DFT results

crystal & case & method & remark & result \\
\hline
freestanding Al$_2$O$_3$ thin film with (001) surfaces and 6 cation layers derived from the bulk θ structure (C2/m) & orientation referred to a 11.8 Å × 2.9 Å × 5.6 Å cell, 2×1 periodic cell, after adsorption of 5 H$_2$O per 34 Å² on each face & r²SCAN+rVV10 & not checked against measurements & mean Bader charge of the cations in cation layer 1, counted inward from the surface and averaged over the two faces 2.51 e; mean Bader charge of the cations in cation layer 2, counted inward from the surface and averaged over the two faces 2.50 e; mean Bader charge of the cations in cation layer 3, counted inward from the surface and averaged over the two faces 2.50 e \\
freestanding HfO$_2$ membrane with (011) faces and 8 cation layers, derived from the monoclinic P21/c polymorph & oxygen replaced with nitrogen on both faces, 1 × (3 out, 2 in) per face per 37 Å² cell & r²SCAN+rVV10 & not checked against measurements & mean Bader charge of the cations in cation layer 1, counted inward from the surface and averaged over the two faces 2.46 e; mean Bader charge of the cations in cation layer 2, counted inward from the surface and averaged over the two faces 2.54 e; mean Bader charge of the cations in cation layer 3, counted inward from the surface and averaged over the two faces 2.64 e; mean Bader charge of the cations in cation layer 4, counted inward from the surface and averaged over the two faces 2.65 e \\
freestanding ZrO$_2$ membrane with ($\bar{1}$01) faces and 8 cation layers, derived from the monoclinic P21/c polymorph & biaxially strained by -1.5%, no adsorbates & r²SCAN+rVV10 & not checked against measurements & mean Bader charge of the cations in cation layer 1, counted inward from the surface and averaged over the two faces 2.61 e; mean Bader charge of the cations in cation layer 2, counted inward from the surface and averaged over the two faces 2.67 e; mean Bader charge of the cations in cation layer 3, counted inward from the surface and averaged over the two faces 2.67 e; mean Bader charge of the cations in cation layer 4, counted inward from the surface and averaged over the two faces 2.67 e \\
free-standing wz-GaN(0001) (bulk space group P6_3mc, thickness of 10 cation layers) & 2×2 lateral supercell (A = 35 Å²), F⁻ anions added on the positive polar face and H⁺ cations on the negative one, 3 per face & r²SCAN+rVV10 & not checked against measurements & average cation Bader charge in cation layer 1 (counted from the positive polar surface) 1.76 e; average cation Bader charge in cation layer 2 (counted from the positive polar surface) 1.62 e; average cation Bader charge in cation layer 3 (counted from the positive polar surface) 1.62 e; average cation Bader charge in cation layer 4 (counted from the positive polar surface) 1.62 e; average cation Bader charge in cation layer 5 (counted from the positive polar surface) 1.62 e; average cation Bader charge in cation layer 6 (counted from the positive polar surface) 1.62 e \\
β-Ga$_2$O$_3$(100) slab in vacuum (4 cation layers, bulk space group C2/m) & clean slab, indexed to a 12.2 × 3.0 × 5.8 Å bulk cell & r²SCAN+rVV10 & not checked against measurements & mean Bader charge of the cations in cation layer 1, counted inward from the surface and averaged over the two faces 1.92 e; mean Bader charge of the cations in cation layer 2, counted inward from the surface and averaged over the two faces 1.96 e \\
a free-standing (001) film of 6 cation layers cut from anatase (I41/amd) TiO2 & 2×2 cell, with 3 × (O replaced by NH) on each face per 57 Å² cell & r²SCAN+rVV10 & not checked against measurements & mean Bader charge of the cations in cation layer 1, counted inward from the surface and averaged over the two faces 2.24 e; mean Bader charge of the cations in cation layer 2, counted inward from the surface and averaged over the two faces 2.33 e; mean Bader charge of the cations in cation layer 3, counted inward from the surface and averaged over the two faces 2.36 e \\
freestanding Hf$_{0.5}$Zr$_{0.5}$O$_2$ membrane with (001) faces and 4 cation layers, derived from the monoclinic P21/c polymorph & alternate-plane Hf/Zr ordering, with in-plane lattice relaxation, areas of the bulk-truncated slab, bare surfaces & r²SCAN+rVV10 & not checked against measurements; the film left that phase as it relaxed, and what it became depends on the search & mean Bader charge of the cations in cation layer 1, counted inward from the surface and averaged over the two faces 2.61 e; mean Bader charge of the cations in cation layer 2, counted inward from the surface and averaged over the two faces 2.64 e \\
free-standing (110) film of 10 cation layers cut from zinc blende (F-43m) AlN & clean slab, indexed to a 4.4 × 4.4 × 4.4 Å bulk cell & r²SCAN+rVV10 & not checked against measurements & mean Bader charge of the cations in cation layer 1, counted inward from the surface and averaged over the two faces 2.35 e; mean Bader charge of the cations in cation layer 2, counted inward from the surface and averaged over the two faces 2.41 e; mean Bader charge of the cations in cation layer 3, counted inward from the surface and averaged over the two faces 2.40 e; mean Bader charge of the cations in cation layer 4, counted inward from the surface and averaged over the two faces 2.41 e; mean Bader charge of the cations in cation layer 5, counted inward from the surface and averaged over the two faces 2.41 e \\